When PbGe3O8 (Immm) is calculated with HSE06@PBE, the computed maximum bandgap in the neighbourhood of the Fermi energy is 2.141 eV and the computed E_gap (HOMO-LUMO) is 2.141 eV.
When tantalum disilicide (001) (Fddd, No. 70) (6.5 Å thick layer) is calculated with PET-OMAD-S (machine-learned potential), the surface energy σ is 2.3 J m-2.
When the (110) surface of chalcopyrite CdGeP2 (I-42d) (6.1 Å film) is calculated with revPBE (remark: doubtful: it includes the strain energy of another functional's geometry), the surface energy σ is 0.5 J m-2.
We ran HSE06 on wolframite-type manganese tungstate and found that its magnetic moment per atom is 0.8 μB/atom.
When a neutral vacancy on the Si sublattice (site 9 of 13) in GeSi13 (R3m, No. 160) (Si-rich limit, 42-atom supercell) is calculated with PBEsol (remark: doubtful: it includes the strain energy of another functional's geometry), the ΔEf is 3.5 eV.
When Hf2ZrS5Se (Cm) is calculated with PET-OMat-S+D3(BJ) (machine-learned potential), the incompressibility is 40 GPa.
When the (110) surface of Mg2Si (Fm-3m) (4.5 Å film) is calculated with r2SCAN+D3(BJ), the VBM depth below vacuum is 3.9 eV.
We ran rev-vdW-DF2 on InGa3Sb4 (P-43m, No. 215) and found that its cell volume per atom is 32 A^3/atom.
We ran r2SCAN on the (110) surface of zinc-blende InSb (F-43m) (9.3 Å film) and found that its surface energy σ is 0.4 J m-2.
When zinc-blende cadmium sulphide (F-43m, No. 216) is calculated with HSE06@PBE, the computed direct gap Eg,dir is 1.960 eV. When it is measured, the band gap is 2.5 eV (cubic, 298 K).
When HfTaNbC3 (11-20) (P3m1, No. 156) (9.5 Å thick layer) is calculated with PBEsol, the E_vac − EF is 3.8 eV.
We ran PBE on a neutral vacancy on the N sublattice in Al3N2P (Imm2, No. 44) (30-atom host supercell, chemical potentials taken from the elemental phases) and found that its ΔEf is 4.5 eV.